{"compound": "amorphous SiO2 with 4.1 OH per nm²", "system": "reaction O-H* + CoCp2 → O-Co(C5H5)* + CpH (CoCp2 = bis(cyclopentadienyl)cobalt) at a full inhibitor layer of (dimethylamino)trimethylsilane (bound by SiMe3(NMe2) + H* → SiC3H9* + C2H7N; 2.8 per nm²), less one molecule per cell,, 1.45 nm² cell", "method": "r2SCAN+rVV10", "remark": "one patch of a glass that a learned potential made; the slab has a lower form", "Bader charge of the reacting O atom at the transition state [e]": -1.45, "Bader charge of the reacting H atom at the transition state [e]": 0.47, "Bader charge of the reacting Co atom at the transition state [e]": 0.91, "Bader charge of the reacting C atom at the transition state [e]": -0.19}